Simulation summary

At the PBEsol on HSE06 geometries level, an Os interstitial in c-Si (charge +1, spin 1/2, about D2d symmetry, nucleus: Os with 10 Si at 2.45 to 2.75 Å, part of the defect and with the most spin) (remark: transition-metal guests' couplings missed their lab check; sensitive to the k-mesh; the orbital term is left out, and may be large; the isotropic part lacks core polarization) shows an axial ¹⁸⁹Os hyperfine coupling b (A∥ = a + 2b) of 20.5 MHz.